First-principles data

Sb2Se2Te (R-3m, No. 166) ((0001) biaxial strain, ε = +2%) was studied in PBE+D3(BJ), where its lattice strain perpendicular to the (0001) planes equals -2.229 %.
Within PBEsol, barium titanate (C222_1, No. 20) ((001)-plane biaxial strain: +2.4%, cell clamped out of plane) (remark: doubtful) is found to have an E_strained − E_unstrained of 12.76 meV/atom.
A nanosheet of Cr3S4 was studied in PBEsol, where its enthalpy of formation equals -0.56 eV/atom.
InGaAlSb3 (Imm2) (+1% uniaxial strain along [001]) was studied in PET-MAD-S 1.6 (machine-learned potential), where its E_strained − E_unstrained equals 0.415 meV/atom and its uniaxial stress σ (positive in tension) equals 0.436 GPa.